Al/Sc-terminated Al₃Sc(111) with adsorbed AlH(CH₃)I; detailed balance with unit sticking on optB88-vdW//rev-vdW-DF2 (remark: the same calculation in rev-vdW-DF2 missed its lab check on binding energies; some starts fell apart, so it may be short-lived); log10 of the desorption rate constant in s⁻¹ (200 °C): -2.3; log10 of the desorption rate constant in s⁻¹ (300 °C): 1.1; log10 of the desorption rate constant in s⁻¹ (400 °C): 3.4